compound; case; theory; remark; result
MoP (41-52) twin boundary (WC type); -; LAK + Landauer transport; the same calculation in r2SCAN missed its lab check on pure metals' clean boundaries; "RA product 2.90 fΩ m²; mean electron reflection probability 64.1 %; Landauer conductance divided by cross-sectional area 0.2207 ×10¹⁵ S/m²"
fcc-Rh(111)/O/fcc-Rh(111) with an interfacial O areal density of 7.1 nm⁻²; lower layer first, close-packed directions parallel, aligned electrodes; r2SCAN + Landauer transport; "this method missed its lab check on sharp joins of pure metals; an idealized interface; it has moments that may be an artifact; a lower structure may exist"; "RA product 0.325 fΩ m²; mean electron reflection probability 41.4 %; Landauer conductance divided by cross-sectional area 1.273 ×10¹⁵ S/m²"
Pd3Si-terminated Fe2P-type Pd2Si(0001) / 2.8 O atoms per nm² / Pd3Si2-terminated Fe2P-type Pd2Si(0001) junction; lower layer first, close-packed directions parallel, aligned electrodes; PBEsol + Landauer transport; "the same calculation in r2SCAN missed its lab check on sharp joins of pure metals; an idealized interface; a lower structure may exist"; "RA product 2.00 fΩ m²; mean electron reflection probability 48.7 %; Landauer conductance divided by cross-sectional area 0.2427 ×10¹⁵ S/m²"
Al-rich 1/2[1 -1 1](1 1 1) APB in CsCl-type NiAl; -; PBEsol + Landauer transport; the same calculation in r2SCAN missed its lab check on pure metals' clean boundaries; "RA product 0.267 fΩ m²; mean electron reflection probability 22.4 %; Landauer conductance divided by cross-sectional area 0.8402 ×10¹⁵ S/m²"
hcp Re twin boundary with twin plane (31-41); -; r2SCAN + Landauer transport; this method missed its lab check; "RA product 1.83 fΩ m²; mean electron reflection probability 67.2 %; Landauer conductance divided by cross-sectional area 0.3677 ×10¹⁵ S/m²"
asymmetric 27.8° grain boundary (2 -8 7)/(-10 4 1) (Σ13) in bcc Mo; -; LAK + Landauer transport; the same calculation in r2SCAN missed its lab check; "RA product 1.00 fΩ m²; average reflection probability R for electrons incident from the (2 -8 7) grain 52.6 %; average reflection probability R for electrons incident from the (-10 4 1) grain 54.4 %; Landauer conductance divided by cross-sectional area 0.5351 ×10¹⁵ S/m²"
the bcc W(110) / 1 atomic plane of hcp Ti(0001) / bcc W(110) junction; listed from the bottom up, matched at 15:14:15 surface cells, strained by up to 1.3%, close-packed rows parallel; PBEsol + Landauer transport; "the same calculation in r2SCAN missed its lab check on sharp joins of pure metals; an idealized interface; a layer is distorted or partly rebuilt; its magnetic state is unsure"; "RA product 1.05 fΩ m²; mean electron reflection probability 48.3 %; Landauer conductance divided by cross-sectional area 0.4606 ×10¹⁵ S/m²"
extrinsic stacking fault on (1 1 1) with displacement vector 1/6[1 1 -2] on each of two planes in fcc Ir; -; PBEsol+SOC + Landauer transport; the same calculation in r2SCAN missed its lab check; "RA product 0.177 fΩ m²; mean electron reflection probability 24.4 %; Landauer conductance divided by cross-sectional area 1.373 ×10¹⁵ S/m²"
(105) symmetric tilt boundary with tilt axis [010] in C11b MoSi2; -; LAK + Landauer transport; "the same calculation in r2SCAN missed its lab check on pure metals' clean boundaries; sensitive to the cell, as the crystal has few channels"; "RA product 15.4 fΩ m²; mean electron reflection probability 64.5 %; Landauer conductance divided by cross-sectional area 0.04189 ×10¹⁵ S/m²"
bcc W(110) / 3 atomic planes of N-terminated rock-salt TiN(111) / fcc Cu(111) junction; bottom-up layer order, 10:9:12 surface meshes in the common cell, largest strain 2.2%, in-plane misorientation of close-packed rows 0° between layers 1 and 2 and 29° between layers 2 and 3; LAK + Landauer transport; "the same calculation in r2SCAN missed its lab check on sharp joins of pure metals; an idealized interface"; "RA product 8.10 fΩ m²; mean probability of electron backscattering into the lower W for incidence from that side 85.4 %; mean probability of electron backscattering into the upper Cu for incidence from that side 90.3 %; Landauer conductance divided by cross-sectional area 0.1084 ×10¹⁵ S/m²"
(032) twin in C54-type TiSi2; cell setting with a < b < c; LDA + Landauer transport; "the same calculation in r2SCAN missed its lab check on pure metals' clean boundaries; its magnetic state is unsure"; "RA product 1.78 fΩ m²; mean electron reflection probability 52.4 %; Landauer conductance divided by cross-sectional area 0.2937 ×10¹⁵ S/m²"
the C40 TaSi2(0001) / 6.7 O atoms per nm² / C40 TaSi2(0001) junction; listed from the bottom up, close-packed rows parallel; PBEsol+SOC + Landauer transport; "the same calculation in r2SCAN missed its lab check on sharp joins of pure metals; an idealized interface; a lower structure may exist"; "RA product 6.05 fΩ m²; mean electron reflection probability 67.2 %; Landauer conductance divided by cross-sectional area 0.1111 ×10¹⁵ S/m²"
the Σ17 (410)[001] symmetric tilt grain boundary in bcc Ta; -; PBEsol + Landauer transport; the same calculation in r2SCAN missed its lab check; "RA product 0.581 fΩ m²; mean electron reflection probability 51.3 %; Landauer conductance divided by cross-sectional area 0.8828 ×10¹⁵ S/m²"
bcc Mo(110) / Al-terminated θ-CuAl2(110) junction; written bottom/top, 15:5 surface unit cells matched, mismatch strain up to 2.8%, each crystal twisted by 2° from the previous one (close-packed rows); r2SCAN + Landauer transport; "this method missed its lab check on sharp joins of pure metals; an idealized interface; may not be converged"; "RA product 1.28 fΩ m²; mean probability of electron backscattering into the lower Mo for incidence from that side 62.6 %; average electron reflection probability on incidence from the upper CuAl2 49.7 %; Landauer conductance divided by cross-sectional area 0.4380 ×10¹⁵ S/m²"
hcp Ru(0001) / 4 atomic planes of bcc Ta(110) / fcc Rh(111) junction; bottom-up layer order, 11:9:11 surface meshes in the common cell, largest strain 0.3%, in-plane misorientation of close-packed rows 5° between layers 1 and 2 and 5° between layers 2 and 3; r2SCAN + Landauer transport; "this method missed its lab check on sharp joins of pure metals; an idealized interface; it has moments that may be an artifact"; "RA product 1.68 fΩ m²; mean probability of electron backscattering into the lower Ru for incidence from that side 73.2 %; mean probability of electron backscattering into the upper Rh for incidence from that side 79.3 %; Landauer conductance divided by cross-sectional area 0.4544 ×10¹⁵ S/m²"
the Σ17 (223)[1-10] symmetric tilt grain boundary in rock-salt TaC; -; r2SCAN + Landauer transport; "this method missed its lab check on pure metals' clean boundaries; may not be converged"; "RA product 1.25 fΩ m²; mean electron reflection probability 58.5 %; Landauer conductance divided by cross-sectional area 0.4692 ×10¹⁵ S/m²"